Simulation summary

| compound | space group | functional | remark | top zone-centre optical mode [cm^-1] |
|---|---|---|---|---|
| PdAuSn8 | C222 | GGA-PBEsol | without LO-TO splitting | 158 |